As$_2$Ba$_4$Te (Pnma, no. 62) was studied in AMSET (on r2SCAN's bands), where its μ$_e$ in the photovoltaic cell equals 18.1 cm²/(V s) and its μ$_p$ in the cell equals 5.1 cm²/(V s).
The (010) facet of Cu$_2$GeSe$_2$Te (Imm2, no. 44) was studied in r²SCAN, where its work function φ equals 4.50 eV.
CoHf$_2$LaN$_4$ (P$\bar{3}$m1, no. 164) was studied in r²SCAN (remark: the magnetic order is undecided), where its maximum local moment m$_{max}$ equals 1.94 μ_B, its saturation magnetic polarisation J$_s$ equals 0.00 T, its Fermi-level spin polarization magnitude equals 0.00 % and its E(lowest non-FM order) − E(FM) equals -2 meV per magnetic atom.
BBaBeF$_7$ (P2$_1$, no. 4) was studied in G₀W₀@r2SCAN, where its calculated direct–fundamental quasiparticle gap difference (G₀W₀, electron–hole interaction neglected) equals 0.03 eV.